{"formula": "orthorhombic Ru₃Co₅", "sg": "Cmmm", "xc": "PET-OMat-S (machine-learned potential)", "formation energy [eV/atom]": 0.17}
{"formula": "orthorhombic Ti₂Nb₂CoAl₇", "sg": "Imm2", "xc": "DFT-r2SCAN", "formation energy [eV/atom]": -0.41}
{"formula": "Sr2AgCuS2F2", "sg": "P-4m2", "xc": "PET-MAD-S 1.6 (machine-learned potential)", "formation energy [eV/atom]": -2.28}
{"formula": "tetragonal Pt₅NiGeSi₂", "sg": "I-4m2", "xc": "AM05", "remark": "doubtful: it includes the strain energy of another functional's geometry", "formation energy [eV/atom]": -0.59}
{"formula": "trigonal Mg₂BeCd₃Te₆", "sg": "P3m1", "xc": "DFT (LDA)", "remark": "doubtful: it includes the strain energy of another functional's geometry", "formation energy [eV/atom]": -0.45}
{"formula": "monoclinic MgAgAlSe₃", "sg": "Cc", "xc": "r2SCAN+rVV10", "remark": "doubtful: it includes the strain energy of another functional's geometry", "formation energy [eV/atom]": -0.94}
{"formula": "tetragonal CuTl₅", "sg": "P4/mmm", "xc": "r2SCAN+SOC", "remark": "doubtful: it includes the strain energy of another functional's geometry", "formation energy [eV/atom]": 0.14}
{"formula": "monoclinic Cu₂MnSiSSe₃", "sg": "Cm", "xc": "TPSS", "remark": "doubtful: it includes the strain energy of another functional's geometry", "formation energy [eV/atom]": -0.34}
{"formula": "tetragonal Ir₂Pd₂SbAs", "sg": "P4mm", "xc": "DFT-PBEsol", "formation energy [eV/atom]": -0.21}
{"formula": "CdY2Cu2", "sg": "P4/mbm", "xc": "PET-OMat-S (machine-learned potential)", "formation energy [eV/atom]": -0.34}
{"formula": "hexagonal Y₂NbCu₆", "sg": "P6/mmm", "xc": "DFT-PBEsol", "formation energy [eV/atom]": -0.04}
{"formula": "Be2ZnCd5S8", "sg": "C2", "xc": "DFT-r2SCAN", "formation energy [eV/atom]": -0.90}
{"formula": "trigonal Mg₂HgCdSe₄", "sg": "P3m1", "xc": "rSCAN", "remark": "doubtful: it includes the strain energy of another functional's geometry", "formation energy [eV/atom]": -0.99}
{"formula": "monoclinic Sc₂InSe₄Cl", "sg": "C2/m", "xc": "DFT-PBEsol", "formation energy [eV/atom]": -1.29}
{"formula": "monoclinic W₂N₃I₃", "sg": "Pm", "xc": "DFT-HSE06", "remark": "doubtful: it includes the strain energy of another functional's geometry", "formation energy [eV/atom]": 0.03}
{"formula": "NbPt5Zn2", "sg": "I4/mmm", "xc": "DFT-PBEsol", "formation energy [eV/atom]": -0.61}
{"formula": "triclinic ordered Mo₀.₅W₀.₅Cr₅", "sg": "P-1", "xc": "OFR2", "remark": "doubtful: it includes the strain energy of another functional's geometry", "formation energy [eV/atom]": 0.10}
{"formula": "orthorhombic LiSiNO", "sg": "Pmmn", "xc": "WC", "remark": "doubtful: it includes the strain energy of another functional's geometry", "formation energy [eV/atom]": -1.70}
{"formula": "tetragonal Nb₃P₂", "sg": "P4/mbm", "xc": "DFT-r2SCAN", "formation energy [eV/atom]": -0.84}
{"formula": "rhombohedral HfSeHBr", "sg": "R3m", "xc": "r2SCAN+rVV10", "formation energy [eV/atom]": -1.36}
{"formula": "tetragonal HfPdCu", "sg": "I4mm", "xc": "DFT-HSE06", "formation energy [eV/atom]": -0.62}
{"formula": "VFe", "sg": "P4/mmm", "xc": "DFT-r2SCAN", "remark": "doubtful", "formation energy [eV/atom]": -0.06}
{"formula": "Pb3Sn3Se5Te", "sg": "C2/m", "xc": "PET-OMAD-S (machine-learned potential)", "formation energy [eV/atom]": -0.44}
{"formula": "tetragonal TiW₂Al₅", "sg": "P4/mmm", "xc": "DFT-PBEsol", "formation energy [eV/atom]": -0.16}